First-principles data

Task: estimate the r2SCAN result for bcc Mo Σ23 asymmetric GB (40.5°, (5 -14 3)/(-5 -13 6)) with an interstitial C atom (site at rank 52 of 82 in descending stability according to a machine-learned interatomic potential, solute atoms per area 0.66 nm⁻²).
Answer: minimum C–Mo separation 1.99 Å, carbon solute charge by Bader partitioning -1.58 e and Voronoi polyhedron volume of the C impurity 9.3 Å³